Simulation summary

crystal & symmetry & functional & a-axis lattice constant [Å] & cell length c [Å] & crystallographic density Dx [g/cc] & mean nearest-neighbor separation [Å] & shortest Ni–X distance (X in the first shell) [Å] & longest Ni bond length in the first coordination shell [Å] \\
\hline
Fe₃CoPtNi intermetallic & P4mm, no. 99 & DFT-PBEsol & 2.641 & 10.12 & 11.29 & 2.473 & 2.466 & 2.641 \\